Simulation summary

## Y2O2(CN2) in P-3m1
DFT-r2SCAN results
formation energy: -2.40 eV/atom

## tetragonal La1 Ru1 Si3 in I4mm
DFT-r2SCAN results
formation energy: -0.73 eV/atom

## C49 ZrSi$_2$
DFT-r2SCAN results
formation energy: -0.66 eV/atom
measured: formation enthalpy -162 kJ/mol

## tetragonal Os1 Re1 Si3 in P$\bar{4}$c2
DFT-r2SCAN results
formation energy: -0.24 eV/atom

## BaSrO2 in P4/mmm
DFT-r2SCAN results
formation energy: -2.84 eV/atom

## trigonal Ca1 H2 S2 in P$\bar{3}$m1
DFT-r2SCAN results
formation energy: -1.05 eV/atom

## tetragonal Au2 Hf1 in I4/mmm
DFT-r2SCAN results
formation energy: -0.60 eV/atom

## hexagonal Al1 Pd2 Ti1 in P6$_3$/mmc, without spin polarization
DFT-r2SCAN results
formation energy: -0.72 eV/atom

## cubic Ir1 La1 Si1 in P2$_1$3
DFT-r2SCAN results
formation energy: -1.10 eV/atom

## Th2Os2Pb in Cmmm
DFT-r2SCAN results
formation energy: -0.29 eV/atom

## tetragonal Co1 Lu1 Si3 in I4mm
DFT-r2SCAN results
formation energy: -0.56 eV/atom

## CeThN2BrCl in P4mm
DFT-r2SCAN results
formation energy: -2.18 eV/atom

## GaGe14VO32 in Cm
r²SCAN+rVV10 results
formation energy: -1.94 eV/atom

## orthorhombic Cs5 Gd1 O4 in Cmc2$_1$
DFT-r2SCAN results
formation energy: -1.74 eV/atom

## hexagonal C11 W12 Zn1 in P$\bar{6}$m2
DFT-r2SCAN results
formation energy: -0.14 eV/atom

## monoclinic In1 Lu3 Te5 in P2$_1$/m
r²SCAN+rVV10 results
formation energy: -1.31 eV/atom

## tetragonal As2 Cu1 Dy1 in P4/nmm
DFT-r2SCAN results
formation energy: -0.95 eV/atom

## Tl2Sn2TeS2 in R-3m
HSE06+D3 results
formation energy: -0.35 eV/atom

## clinoenstatite (MgSiO3) in P21/c
DFT-r2SCAN results
formation energy: -3.07 eV/atom
measured: formation enthalpy -1544.2 kJ/mol, or -3.2008 eV/atom (low-clinoenstatite, 298 K, calorimetry)

## orthorhombic Al1 Ru1 Y1 in Cmcm
DFT-r2SCAN results
formation energy: -0.58 eV/atom

## tetragonal La1 Mg1 Si1 in I4/mmm
DFT-r2SCAN results
formation energy: -0.58 eV/atom

## orthorhombic Ac2 Ba2 Cu1 Ga3 in Pmm2
DFT-r2SCAN results
formation energy: -0.40 eV/atom

## rhombohedral Au1 F6 K1 in R$\bar{3}$
DFT-r2SCAN results
formation energy: -1.70 eV/atom

## orthorhombic Ag2 Cu3 K1 S3 in Cmcm
DFT-r2SCAN results
formation energy: -0.41 eV/atom

## In2O2(CO3) in Cm
DFT-r2SCAN results
formation energy: -1.54 eV/atom

## rhombohedral Li2 Mo1 O6 Pb1 in R3
r²SCAN+rVV10 results
formation energy: -1.86 eV/atom

## tetragonal Ge3 Sr5 in I4/mcm
DFT-PBE results
formation energy: -0.56 eV/atom

## hexagonal Be1 Te1 in P6$_3$mc
r²SCAN+rVV10 results
formation energy: -0.46 eV/atom

## AcNiSi2 in Cmcm
DFT-r2SCAN results
formation energy: -0.70 eV/atom

## hexagonal CaH$_2$
DFT-r2SCAN results
formation energy: -0.61 eV/atom
measured: CaH2 (orthorhombic, Pnma): formation enthalpy -181.5 kJ/mol

## tetragonal Sc3 Si2 in P4/mbm
DFT-PBE results
formation energy: -0.74 eV/atom

## monoclinic Se4 Te1 Ti1 in C2/m
optB86b-vdW results
formation energy: -0.56 eV/atom